| Compound | Case | Method | Remark | Result |
|---|---|---|---|---|
| cadmium iodide CdI₂ | V_I× in a sheet, 36 atoms/cell | r2SCAN | - | height between the outermost atoms 3.613 Å; mean outward shift of the defect site's first shell of neighbours 0.359 Å; largest shift of a host atom 0.360 Å |
| AlPSiS | neutral S-on-P antisite in a sheet, 48-atom cell | r2SCAN | doubtful: the cell's symmetry or starting geometry may have kept it from a lower structure | height between the outermost atoms 4.535 Å; mean outward shift of the defect site's first shell of neighbours 0.075 Å; largest shift of a host atom 0.075 Å |
| Ta2Mo3S10 | neutral S vacancy (site 1 of 5) in a sheet, 30-atom cell | r2SCAN | - | height between the outermost atoms 3.259 Å; mean outward shift of the defect site's first shell of neighbours 0.172 Å; largest shift of a host atom 0.377 Å |
| Bi₂In₃SbTe₉ | V_Bi× in a sheet, 30 atoms/cell | r2SCAN | - | height between the outermost atoms 7.419 Å; mean outward shift of the defect site's first shell of neighbours -0.491 Å; largest shift of a host atom 2.710 Å |
| ordered PtS₀.₅Se₁.₅ | Sb_Se (site 5 of 6) in a sheet, dopant: Sb, 5.56% | r2SCAN | - | height between the outermost atoms 2.964 Å; mean distance from the doped site to its 3 nearest neighbours 2.641 Å; change in area per atom 0.403 % |
| ZrBrCl | Se_Cl in a sheet, dopant: Se, 25% | PBEsol | - | height between the outermost atoms 3.729 Å; mean distance from the doped site to its 3 nearest neighbours 2.633 Å; change in area per atom 4.149 % |
| iridium nickel selenide IrNi₃Se₈ | V_Se× (next to 3 Ni) in a sheet, 36 atoms/cell | r2SCAN | - | height between the outermost atoms 2.643 Å; mean outward shift of the defect site's first shell of neighbours 0.069 Å; largest shift of a host atom 0.069 Å |
| ordered In₀.₂₅Ga₀.₇₅Se | Si_Ga (site 1 of 3) in a sheet, dopant: Si, 16.7% | r2SCAN | - | height between the outermost atoms 4.952 Å; mean distance from the doped site to its 4 nearest neighbours 2.471 Å; change in area per atom 1.246 % |
| InSb2Te4 | neutral Te-on-In antisite in a sheet, 28-atom cell | r2SCAN | - | height between the outermost atoms 11.34 Å; mean outward shift of the defect site's first shell of neighbours 0.064 Å; largest shift of a host atom 0.329 Å |
| ZrTi2SnSe8 | neutral Ti vacancy in a sheet, 24-atom cell | r2SCAN | - | height between the outermost atoms 4.392 Å; mean outward shift of the defect site's first shell of neighbours -0.139 Å; largest shift of a host atom 0.700 Å |
| GeTiTe₃ | I_Te in a sheet, on 1 of 24 sublattice sites | r2SCAN | - | height between the outermost atoms 4.045 Å; mean distance from the doped site to its 3 nearest neighbours 2.932 Å |
| CaHI | Sr_Ca in a sheet, dopant: Sr, 12.5% | HSE06 | - | height between the outermost atoms 5.677 Å; mean distance from the doped site to its 4 nearest neighbours 2.482 Å; change in area per atom 1.651 % |
| PtSe₂Br₂ | V_Se× in a sheet, 20 atoms/cell | HSE06 | - | height between the outermost atoms 4.710 Å; mean outward shift of the defect site's first shell of neighbours -0.023 Å; largest shift of a host atom 0.316 Å |
| Ta₂MoS₅Se | V_Ta× in a sheet, 36 atoms/cell | r2SCAN | - | height between the outermost atoms 3.334 Å; mean outward shift of the defect site's first shell of neighbours 0.026 Å; largest shift of a host atom 0.113 Å |
| hafnium tin platinum selenide HfSnPtSe₆ | Hf_Sn× in a sheet, 36 atoms/cell | HSE06 | - | height between the outermost atoms 3.120 Å; mean outward shift of the defect site's first shell of neighbours -0.018 Å; largest shift of a host atom 0.104 Å |
| tantalum tungsten molybdenum sulfide Ta₂W₂MoS₁₀ | Ta_W× (site 1 of 2) in a sheet, 30 atoms/cell | r2SCAN | - | height between the outermost atoms 3.148 Å; mean outward shift of the defect site's first shell of neighbours 0.030 Å; largest shift of a host atom 0.078 Å |
| VPtSe₃Te | I_Se (site 3 of 3) in a sheet, dopant: I, 5.56% | r2SCAN | - | height between the outermost atoms 3.353 Å; mean distance from the doped site to its 3 nearest neighbours 2.889 Å; change in area per atom 0.614 % |
| ordered W₀.₄Mo₀.₆S₀.₄Se₁.₆ | Ta_W (next to 6 Se) in a sheet, dopant: Ta, 16.7% | r2SCAN | - | height between the outermost atoms 3.531 Å; mean distance from the doped site to its 6 nearest neighbours 2.570 Å; change in area per atom 0.429 % |
| Bi₂STeI₂ | S_Te× in a sheet, 36 atoms/cell | HSE06 | - | height between the outermost atoms 3.955 Å; mean outward shift of the defect site's first shell of neighbours -0.018 Å; largest shift of a host atom 0.089 Å |
| cobalt platinum selenide CoPtSe₄ | V_Co× in a sheet, 36 atoms/cell | r2SCAN | - | height between the outermost atoms 3.334 Å; mean outward shift of the defect site's first shell of neighbours -0.160 Å; largest shift of a host atom 1.379 Å |
| SiS | V_Si× in a sheet, 48 atoms/cell | r2SCAN | - | height between the outermost atoms 4.264 Å; mean outward shift of the defect site's first shell of neighbours -0.635 Å; largest shift of a host atom 0.975 Å |
| magnesium tin oxide MgSn₃O₄ | V_Sn× (site 1 of 2) in a sheet, 32 atoms/cell | HSE06 | - | height between the outermost atoms 2.542 Å; mean outward shift of the defect site's first shell of neighbours 0.249 Å; largest shift of a host atom 0.637 Å |
| NiSe2 | Br substituting for Se in a sheet, 5.56% Br | PBEsol | - | height between the outermost atoms 2.858 Å; mean distance from the doped site to its 3 nearest neighbours 2.583 Å; change in area per atom -0.058 % |
| ordered Hf₀.₇₅Ti₀.₂₅Se₂ | V_Se× (site 2 of 4) in a sheet, 36 atoms/cell | r2SCAN | - | height between the outermost atoms 3.289 Å; mean outward shift of the defect site's first shell of neighbours 0.412 Å; largest shift of a host atom 0.432 Å |